Compound & Symmetry & Case & Theory & Remark & Result \\
\hline
1T-VS$_2$ & - & - & v2-sregTM & - & density of states within about 0.4 eV of the Fermi energy 0.566 states/eV per atom; spin polarization around the Fermi energy 39.65 %; largest local spin magnetic moment μ$_{spin}$ 0.896 μ_B \\
gamma2-Mn$_5$Al$_8$ & R3m & Si substituting for Mn (next to 6 Al and 6 Mn), 1 in every 10 substituted & r²SCAN & - & density of states within about 0.4 eV of the Fermi energy 0.485 states/eV per atom; spin polarization around the Fermi energy -21.39 %; total magnetic moment per cell 25.45 μ_B; largest local spin magnetic moment μ$_{spin}$ 3.468 μ_B \\
tetragonal Pt$_2$Pd$_3$ & I4/mmm & Au substituting for Pd (next to 8 Pd and 4 Pt), 1 in every 15 substituted & HSE12s & - & density of states within about 0.4 eV of the Fermi energy 1.125 states/eV per atom \\
orthorhombic Ta$_5$V$_5$Ge$_6$ & Amm2 & Ga substituting for Ge (site 2 of 4), 1 in every 12 substituted & r²SCAN & - & density of states within about 0.4 eV of the Fermi energy 0.583 states/eV per atom \\
orthorhombic TiRhAs & Pnma & Sc substituting for Ti, 1 in every 8 substituted & GGA-PBEsol & - & density of states within about 0.4 eV of the Fermi energy 0.507 states/eV per atom \\
rhombohedral Sr$_6$Ga$_5$N & R$\bar{3}$c & Fe substituting for Ga (3-fold site), 1 in every 10 substituted & GGA-PBEsol & - & density of states within about 0.4 eV of the Fermi energy 0.556 states/eV per atom; spin polarization around the Fermi energy -28.50 %; total magnetic moment per cell 2.191 μ_B; largest local spin magnetic moment μ$_{spin}$ 2.654 μ_B \\
AlIn7P2Sb6 & Pm & - & HSE & - & density of states within about 0.4 eV of the Fermi energy 0.038 states/eV per atom \\
Ta2WMn & Fm-3m & - & GAM & - & density of states within about 0.4 eV of the Fermi energy 0.696 states/eV per atom; shear modulus (VRH average) 120.1 GPa; E$_{VRH}$ 308.8 GPa; C$_{11}$ 406.3 GPa; C$_{12}$ 156.6 GPa; C$_{44}$ 117.1 GPa \\
orthorhombic La$_8$IrRuZn$_6$ & Cmmm & - & GGA-PBEsol & - & density of states within about 0.4 eV of the Fermi energy 0.779 states/eV per atom; ΔE$_{mix}$ vs. I4/mmm La$_4$RuZn$_3$ and I4/mmm La$_4$IrZn$_3$ -0.412 meV/atom \\
orthorhombic V$_2$Co$_3$Pt & Cmmm & - & GGA-PBEsol & doubtful: it relaxed to a cell whose proportions differ from the given one's by over 8% & density of states within about 0.4 eV of the Fermi energy 1.082 states/eV per atom \\
In3Al4P4Sb3 & R3m & neutral Al vacancy (site 2 of 4), 42-atom cell & HSE & - & density of states within about 0.4 eV of the Fermi energy 0.138 states/eV per atom \\
TiW & R3 & Nb substituting for Ti (12-fold site), 1 in 16 & optB88-vdW & - & density of states within about 0.4 eV of the Fermi energy 1.115 states/eV per atom \\
orthorhombic Ag$_6$Cu$_5$Al & Amm2 & neutral missing Cu atom (next to 4 Ag, 2 Al and 6 Cu), simulation box of 36 atoms & GGA-PBEsol & - & density of states within about 0.4 eV of the Fermi energy 0.318 states/eV per atom \\
tetragonal Ir$_3$Si & I4/mcm & In substituting for Ir (13-fold site), 1 in every 24 substituted & optB86b-vdW & - & density of states within about 0.4 eV of the Fermi energy 0.565 states/eV per atom \\
CaNi3Si2 & P6/mmm & Zr substituting for Ca, 1 in 6 & DFT-LDA & - & density of states within about 0.4 eV of the Fermi energy 0.594 states/eV per atom \\
Ba4As & R-3m & La substituting for Ba (12-fold site), 1 in 28 & GGA-PBEsol & - & density of states within about 0.4 eV of the Fermi energy 1.466 states/eV per atom \\